First-principles data

- Tl2TeSeO6F2 in Pm: DFT (LDA) (remark: doubtful: it includes the strain energy of another functional's geometry) energy of mixing from TlSeO3F and TlTeO3F in the P21/m structure -0.534 meV/atom